Computed values

According to r2SCAN meta-GGA, tetragonal intermetallic LaTaSn (space group P4/nmm) has a μ_La of 0.23 Bohr magnetons and a μ_Ta of -0.04 Bohr magnetons.
According to r2SCAN meta-GGA, rhombohedral rubidium sodium plutonium fluoride (RbNa$_2$PuF$_6$) (space group R3) has a μ_Pu of 4.36 Bohr magnetons.
At the r2SCAN meta-GGA level, Pd2PtCu (space group Cmcm) shows a μ_Pd of 0.18 Bohr magnetons, a μ_Pt of 0.26 Bohr magnetons and a μ_Cu of 0.04 Bohr magnetons.
According to r2SCAN+U, LiPbNpCl6 (space group P-31c) has a μ_Np of 3.70 Bohr magnetons.
At the r2SCAN+U level, monoclinic sodium uranium plutonium bromide (Na$_2$UPuBr$_8$) (space group P2/m) shows a μ_U of 2.75 Bohr magnetons and a μ_Pu of 4.82 Bohr magnetons.
At the r2SCAN+U level, rhombohedral sodium thallium vanadium fluoride (NaTl$_2$V$_3$F$_{12}$) (space group R-3m) shows a μ_V of 1.52 Bohr magnetons.
According to r2SCAN meta-GGA, Fe8Ge2B3 (space group Pmmn) has a μ_Ge of -0.08 Bohr magnetons.
According to r2SCAN meta-GGA, Sr2EuPaO6 (space group C2/m) has a μ_Eu of 5.94 Bohr magnetons.
According to r2SCAN meta-GGA, Sc3TiCo8 (space group R3m) has a μ_Ti of -0.94 Bohr magnetons.
At the r2SCAN meta-GGA level, Ni3Pd (space group P63/mmc) shows a μ_Ni of 0.85 Bohr magnetons and a μ_Pd of 0.27 Bohr magnetons.
According to r2SCAN meta-GGA, cubic intermetallic ScCo$_4$In (space group F-43m) has a μ_Sc of -0.34 Bohr magnetons and a μ_Co of 1.86 Bohr magnetons.
According to r2SCAN meta-GGA, cubic intermetallic Ti$_6$Co$_7$Al$_{16}$ (space group Fm-3m) has a μ_Ti of 0.31 Bohr magnetons.